Simulation summary

formula, space group, functional, energy above hull [meV/atom], cohesive energy [eV/atom], density [g/cm³]
K2[B(OH)3](C2O4), "Pnma, No. 62", r2SCAN+rVV10, 44, 5.05, 2.16